hydroxylated β-Ga2O3(010) with 5.8 terminal and 5.8 bridging OH/nm², reaction O-SnMe(NMe2)2* + H2O → O-SnMe(NMe2)(OH)* + HNMe2 (co-reactant's ligand exchange; following O-H* + SnMe(NMe2)3 → O-SnMe(NMe2)2* + HNMe2; the grafted Sn is bonded to one O and one OH of the surface), 1.37 nm² cell; r2SCAN+rVV10; TS distance between the Sn and O atoms that become bonded 2.78 Å; TS distance between the H and O atoms that become bonded 1.34 Å; TS distance between the H and N atoms that become bonded 1.66 Å; TS bond length of the shorter of the two O–H bonds that are cleaved 1.01 Å; TS bond length of the longer of the two O–H bonds that are cleaved 1.09 Å; TS bond length of the Ga–N bond that is cleaved 3.26 Å